Calculated properties

AgCu4In in F-43m, neutral Cu antisite on the Ag site, 24-atom supercell | BLYP | density of states within about 0.4 eV of the Fermi level: 0.330 states/eV per atom